hybrid DFT (HSE06) run on Bi3AlSe6 in Cmc21, no. 36 finished: calculated min. direct gap = 1.70 eV, calculated SOC-corrected band gap = 1.14 eV, calculated minimum direct band gap with spin-orbit coupling = 1.23 eV
hybrid DFT (HSE06) run on KPbCl3 in Cmcm, no. 63 finished: calculated min. direct gap = 4.33 eV, calculated SOC-corrected band gap = 3.48 eV, calculated minimum direct band gap with spin-orbit coupling = 3.60 eV
r2SCAN+rVV10 run on SrLaSe2F in P4/nmm, no. 129 finished: calculated min. direct gap = 0.40 eV
hybrid DFT (HSE06) run on Ga4GeSe7 in Pc, no. 7 finished: calculated min. direct gap = 2.59 eV, calculated SOC-corrected band gap = 2.53 eV
DFT (r2SCAN) run on Li3TlRh2O6 in C2/m, no. 12 finished: calculated min. direct gap = 1.95 eV, calculated SOC-corrected band gap = 1.71 eV
hybrid DFT (HSE06) run on RuOF2 in Immm, no. 71 finished: calculated min. direct gap = 2.24 eV
hybrid DFT (HSE06) run on EuVF6 in R-3, no. 148 finished: calculated min. direct gap = 1.04 eV
hybrid DFT (HSE06) run on Ba5SiBi2 in Pnma, no. 62 finished: calculated min. direct gap = 0.90 eV, calculated SOC-corrected band gap = 0.59 eV, calculated minimum direct band gap with spin-orbit coupling = 0.59 eV
hybrid DFT (HSE06) run on K3Ag2Zr4F23 in P21/c, no. 14 finished: calculated min. direct gap = 3.16 eV
r2SCAN+rVV10 run on Cs(O2)4 in Immm, no. 71 finished: calculated min. direct gap = 0.76 eV
hybrid DFT (HSE06) run on Tb3FeGaS7 in P63, no. 173 (remark: 4f levels left out) finished: calculated min. direct gap = 2.79 eV
hybrid DFT (HSE06) run on CoMnAlO4 in P4122, no. 91 finished: calculated min. direct gap = 1.90 eV
hybrid DFT (HSE06) run on Na2BaOsO5 in Immm, no. 71 finished: calculated min. direct gap = 1.49 eV
r2SCAN+rVV10 run on Fr2NpCl6 in P-3m1, no. 164 finished: calculated min. direct gap = 1.86 eV, calculated SOC-corrected band gap = 1.64 eV
hybrid DFT (HSE06) run on NaFe3V3O12 in P1 finished: calculated min. direct gap = 1.11 eV
hybrid DFT (HSE06) run on HgIn2UI6 in P1, no. 1 finished: calculated min. direct gap = 1.67 eV
r2SCAN+rVV10 run on Li4AuI5 in R3m, no. 160 finished: calculated min. direct gap = 1.44 eV, calculated SOC-corrected band gap = 1.32 eV
hybrid DFT (HSE06) run on Rb4HCl2F in P2/m, no. 10 finished: calculated min. direct gap = 5.25 eV, calculated SOC-corrected band gap = 5.04 eV
hybrid DFT (HSE06) run on Sr4AsCl5 in C2/m finished: calculated min. direct gap = 2.91 eV, calculated SOC-corrected band gap = 2.88 eV
r2SCAN+rVV10 run on Fr2YbI4 in I4/mmm, no. 139 finished: calculated min. direct gap = 0.93 eV, calculated SOC-corrected band gap = 0.40 eV, calculated minimum direct band gap with spin-orbit coupling = 0.40 eV
DFT (r2SCAN) run on NaAg5Cl6 in C2/m, no. 12 finished: calculated min. direct gap = 1.88 eV
hybrid DFT (HSE06) run on Cu7PSe6 in Pna21, no. 33 finished: calculated min. direct gap = 0.75 eV, calculated SOC-corrected band gap = 0.72 eV, calculated minimum direct band gap with spin-orbit coupling = 0.72 eV
hybrid DFT (HSE06) run on Na2S2O8 in P-1 finished: calculated min. direct gap = 6.35 eV, calculated SOC-corrected band gap = 6.35 eV
hybrid DFT (HSE06) run on Ba2Cu2IrO6 in R-3m finished: calculated min. direct gap = 0.63 eV
hybrid DFT (HSE06) run on Zn5TeSe4 in I-4m2, no. 119 finished: calculated min. direct gap = 2.07 eV, calculated SOC-corrected band gap = 1.83 eV, calculated minimum direct band gap with spin-orbit coupling = 1.83 eV
r2SCAN+rVV10 run on RbLiSb2Cl8 in P-1 finished: calculated min. direct gap = 3.52 eV, calculated SOC-corrected band gap = 3.36 eV
hybrid DFT (HSE06) run on C7H7BF3KO in Pca21, no. 29 finished: calculated min. direct gap = 5.00 eV, calculated SOC-corrected band gap = 4.99 eV
hybrid DFT (HSE06) run on K3CaIrO6 in R-3c, no. 167 finished: calculated min. direct gap = 0.95 eV
hybrid DFT (HSE06) run on CaFeAsF in P4/nmm, no. 129 finished: calculated min. direct gap = 1.12 eV
hybrid DFT (HSE06) run on CsNa2PuI6 in R3, no. 146 finished: calculated min. direct gap = 2.89 eV
hybrid DFT (HSE06) run on Na2GdTbO4 in I-4m2, no. 119 (remark: 4f levels left out) finished: calculated min. direct gap = 5.53 eV
r2SCAN+rVV10 run on Rb3PbGe2Cl9 in P-3m1, no. 164 finished: calculated min. direct gap = 1.25 eV, calculated SOC-corrected band gap = 0.64 eV